Calculated properties

Compound & Space group & Method & Result \\
\hline
Tl2CuCrBr6 & Fm-3m & r2SCAN+U+rVV10 shifted to the HSE06 gap & refractive index in the long-wavelength limit 2.59; high-frequency dielectric constant ε_∞ 6.71; n at 589 nm 5.44; lowest photon energy with direct absorption coefficient α_dir ≥ 1 μm⁻¹ 2.03 eV; computed optical absorption onset relative to E_g 0.47 eV; lowest photon energy with direct absorption coefficient α_dir ≥ 10 μm⁻¹ 2.05 eV \\
ScSbO4 & P21/c & r2SCAN shifted to the HSE06 gap & refractive index in the long-wavelength limit 1.96; high-frequency dielectric constant ε_∞ 3.83; n at 589 nm 1.99; long-wavelength birefringence 0.101; Δn at 589 nm 0.104; ν_d 38 \\
K2BeS2 & Ibam & r2SCAN shifted to the HSE06 gap & refractive index in the long-wavelength limit 1.91; high-frequency dielectric constant ε_∞ 3.65; n at 589 nm 1.96; long-wavelength birefringence 0.048; Δn at 589 nm 0.052; ν_d 24 \\
AgAuSe & Cmcm & r2SCAN shifted to the HSE06 gap & refractive index in the long-wavelength limit 2.95; high-frequency dielectric constant ε_∞ 8.72; n at 589 nm 3.39; long-wavelength birefringence 0.088; Δn at 589 nm 0.111; lowest photon energy with direct absorption coefficient α_dir ≥ 1 μm⁻¹ 1.21 eV \\
CaMg2Al2N4 & Cm & r2SCAN shifted to the HSE06 gap & refractive index in the long-wavelength limit 2.12; high-frequency dielectric constant ε_∞ 4.51; n at 589 nm 2.19; long-wavelength birefringence 0.055; Δn at 589 nm 0.069; ν_d 22 \\
Cs4AuICl2 & I4/mmm & r2SCAN+rVV10 shifted to the HSE06 gap & refractive index in the long-wavelength limit 1.76; high-frequency dielectric constant ε_∞ 3.09; n at 589 nm 1.82; long-wavelength birefringence 0.007; Δn at 589 nm 0.016; ν_d 16 \\
C15H13NiS4 & P-1 & r2SCAN+rVV10 shifted to the HSE06 gap & refractive index in the long-wavelength limit 2.08; high-frequency dielectric constant ε_∞ 4.32; n at 589 nm 2.21; long-wavelength birefringence 0.627; Δn at 589 nm 0.904; lowest photon energy with direct absorption coefficient α_dir ≥ 1 μm⁻¹ 1.79 eV \\
LaMoO4 & Cmcm & r2SCAN+U shifted to the HSE06 gap & refractive index in the long-wavelength limit 2.12; high-frequency dielectric constant ε_∞ 4.51; n at 589 nm 2.23; long-wavelength birefringence 0.080; Δn at 589 nm 0.067; lowest photon energy with direct absorption coefficient α_dir ≥ 1 μm⁻¹ 2.21 eV \\
CaAg3F6 & Cmmm & r2SCAN shifted to the HSE06 gap & refractive index in the long-wavelength limit 2.03; high-frequency dielectric constant ε_∞ 4.10; n at 589 nm 1.00; long-wavelength birefringence 0.321; Δn at 589 nm 1.022; lowest photon energy with direct absorption coefficient α_dir ≥ 1 μm⁻¹ 1.53 eV \\
Sr2AgWO6 & C2/m & r2SCAN shifted to the HSE06 gap & refractive index in the long-wavelength limit 2.54; high-frequency dielectric constant ε_∞ 6.47; n at 589 nm 3.09; long-wavelength birefringence 0.664; Δn at 589 nm 1.842; lowest photon energy with direct absorption coefficient α_dir ≥ 1 μm⁻¹ 2.01 eV \\
Ba2YbTaO6 & I4/m & r2SCAN shifted to the HSE06 gap & refractive index in the long-wavelength limit 1.87; high-frequency dielectric constant ε_∞ 3.50; n at 589 nm 1.89; long-wavelength birefringence 0.001; Δn at 589 nm 0.001; ν_d 66 \\
Sc2SnSe4 & Fd-3m & r2SCAN+rVV10 shifted to the HSE06 gap & refractive index in the long-wavelength limit 3.38; high-frequency dielectric constant ε_∞ 11.4; n at 589 nm 2.79; lowest photon energy with direct absorption coefficient α_dir ≥ 1 μm⁻¹ 1.33 eV; computed optical absorption onset relative to E_g 0.19 eV; lowest photon energy with direct absorption coefficient α_dir ≥ 10 μm⁻¹ 1.33 eV \\
Ba(NO3)Cl & Pnma & r2SCAN shifted to the HSE06 gap & refractive index in the long-wavelength limit 1.75; high-frequency dielectric constant ε_∞ 3.05; n at 589 nm 1.77; long-wavelength birefringence 0.174; Δn at 589 nm 0.190; ν_d 40 \\
Cs3Pb2Br4Cl3 & Imm2 & r2SCAN shifted to the HSE06 gap + SOC & refractive index in the long-wavelength limit 1.96; high-frequency dielectric constant ε_∞ 3.86; n at 589 nm 2.14; long-wavelength birefringence 0.125; Δn at 589 nm 0.276; lowest photon energy with direct absorption coefficient α_dir ≥ 1 μm⁻¹ 1.83 eV \\
Rb2Hg2UBr6 & C2/m & r2SCAN+rVV10 shifted to the HSE06 gap & refractive index in the long-wavelength limit 1.87; high-frequency dielectric constant ε_∞ 3.50; n at 589 nm 1.94; long-wavelength birefringence 0.058; Δn at 589 nm 0.084; lowest photon energy with direct absorption coefficient α_dir ≥ 1 μm⁻¹ 2.93 eV \\
KMoH2Br8 & P-1 & r2SCAN+U+rVV10 shifted to the HSE06 gap & refractive index in the long-wavelength limit 2.41; high-frequency dielectric constant ε_∞ 5.81; n at 589 nm 1.83; long-wavelength birefringence 0.460; Δn at 589 nm 1.410; lowest photon energy with direct absorption coefficient α_dir ≥ 1 μm⁻¹ 1.18 eV \\